Simulation summary

NbBiO4 (Cmcm), on the lattice of BiVO4
functional: PBEsol
median optical transition energy E_med: 6.812 eV

MgLi2SiS4 (C2)
functional: HSE06
median optical transition energy E_med: 8.150 eV

KCsTeF6 (P312), +3.6% shear strain between [0001] and [11-20]
functional: BEEF-vdW
median optical transition energy E_med: 8.138 eV
ΔE vs. the undeformed cell: 0.704 meV atom⁻¹
shear stress component: 0.251 GPa

SiSn (P3m1)
functional: r²SCAN
median optical transition energy E_med: 3.457 eV

Zn5HgS5Se (P3m1), -0.8% uniaxial strain along [0001]
functional: r²SCAN
median optical transition energy E_med: 6.333 eV
ΔE vs. the undeformed cell: 0.532 meV atom⁻¹
uniaxial stress (+ tensile, − compressive): -0.942 GPa

GeO (P4/nmm)
functional: r²SCAN
median optical transition energy E_med: 5.553 eV

ZnMg3CsPAs2 (Pmm2)
functional: G0W0+BSE
median optical transition energy E_med: 4.391 eV

GaIn5As3Sb3 (Pmm2)
functional: LAK
median optical transition energy E_med: 3.685 eV

CdHg2Zn3Se6 (Pmm2)
functional: SCAN+rVV10
median optical transition energy E_med: 4.356 eV

Zn2Cd2MgO5 (C2)
functional: PBEsol
median optical transition energy E_med: 3.552 eV
energy per atom referenced to the I-4m2 atomic arrangement: -1.333 meV atom⁻¹

Ca5Bi2O2 (P4/mmm), +2.4% biaxial strain in the (001) plane
functional: r²SCAN
median optical transition energy E_med: 4.061 eV
ΔE vs. the undeformed cell: 10.41 meV atom⁻¹
avg. in-plane stress (+ = tension): 2.896 GPa

CaSiF6 (R-3), +2% uniaxial strain along [0001], other dimensions held
functional: r²SCAN
remark: doubtful: it relaxed to a cell whose proportions differ from the given one's by over 8%
median optical transition energy E_med: 18.23 eV
ΔE vs. the undeformed cell: 0.262 meV atom⁻¹
uniaxial stress (+ tensile, − compressive): 1.137 GPa

cubic double perovskite TaAlSr2O6, +2% uniaxial strain along [110]
functional: TASK
median optical transition energy E_med: 11.10 eV

rhombohedral S, -2.25% biaxial strain in the (11-20) plane, other dimensions held
functional: r2SCAN+D3(BJ)
median optical transition energy E_med: 5.794 eV
ΔE vs. the undeformed cell: 3.117 meV atom⁻¹
avg. in-plane stress (+ = tension): -0.880 GPa

MgTe (P4_2/mnm), +1% uniaxial strain along [100], other dimensions held
functional: HSE06+BSE
median optical transition energy E_med: 4.357 eV

Mg4ZnHgAs4 (P3m1), -3% uniaxial strain along [0001]
functional: LDA
median optical transition energy E_med: 2.938 eV
ΔE vs. the undeformed cell: 5.365 meV atom⁻¹
uniaxial stress (+ tensile, − compressive): -2.825 GPa

ordered chalcopyrite SnZnP2, +2% biaxial strain in the (001) plane, other dimensions held
functional: PBEsol
median optical transition energy E_med: 3.539 eV
ΔE vs. the undeformed cell: 8.368 meV atom⁻¹
avg. in-plane stress (+ = tension): 2.978 GPa

GdGaO3 (Pm-3m), on the lattice of LaGaO3
functional: HSE06
remark: doubtful: the result may have an error that comes from the set-up or the analysis
median optical transition energy E_med: 11.75 eV

MgP2O6 (C2/m)
functional: r²SCAN
median optical transition energy E_med: 13.22 eV

cubic SrTiO3 (Pm-3m), +3% shear strain between [001] and [110]
functional: HSE06+BSE
median optical transition energy E_med: 5.865 eV

HgAu2SiSe4 (Pmn2_1)
functional: r²SCAN
median optical transition energy E_med: 4.238 eV

Hg2Ge2SeO (P2_1/m)
functional: PBEsol
median optical transition energy E_med: 1.770 eV

CaHF (P-43m)
functional: SCAN+rVV10
median optical transition energy E_med: 9.372 eV
energy per atom referenced to the F-43m atomic arrangement: -7.366 meV atom⁻¹

Al4CO4 (Cmc2_1), +1% uniaxial strain along [100], other dimensions held
functional: r²SCAN
median optical transition energy E_med: 9.692 eV
ΔE vs. the undeformed cell: 1.050 meV atom⁻¹
uniaxial stress (+ tensile, − compressive): 2.986 GPa

4H-ZnS (P63mc), +1% biaxial strain in the (11-20) plane, other dimensions held
functional: v2-sregTM
median optical transition energy E_med: 6.273 eV

Zr2SOH2Br2 (Pm), +3.6% shear strain between [100] and [010]
functional: mTASK
median optical transition energy E_med: 7.100 eV

Ca2BiSbO6 (R-3)
functional: HLE17
median optical transition energy E_med: 7.306 eV

CaAu2Se4 (I41/a), at 1 GPa
functional: r²SCAN
median optical transition energy E_med: 2.662 eV

SrSnO3 (Imma), -2% biaxial strain in the (100) plane
functional: r²SCAN
median optical transition energy E_med: 9.858 eV
ΔE vs. the undeformed cell: 12.41 meV atom⁻¹
avg. in-plane stress (+ = tension): -7.379 GPa

beta-GaSe, +1% uniaxial strain along [0001]
functional: TASK
median optical transition energy E_med: 5.999 eV

POCl3 (Pmn21), at 3 GPa
functional: G0W0+BSE
median optical transition energy E_med: 12.84 eV

Ga3Y5N8 (C222)
functional: DD-RSH-CAM
median optical transition energy E_med: 6.510 eV